PrZnSbO (P4/nmm, tetragonal) by DFT (LDA) -> calculated energy band gap 0.00 eV
Fe₂Pt₃Ni₃ (P4mm, tetragonal), +2% uniaxial strain along [001], other dimensions held by DFT-PBE -> electronic density of states near the Fermi level (within about 0.2 eV) 0.885 states/eV per atom, spin polarisation near the Fermi level -59.09 %, maximum site-projected spin moment 3.061 μB
CdHgW₂O₈ (P2, monoclinic) by DFT-PBEsol (remark: doubtful) -> effective mass of electrons 1.41 mₑ
VMnFe₄ (P-6m2, hexagonal) by DFT-PBEsol (remark: doubtful) -> ΔEf 0.02 eV atom⁻¹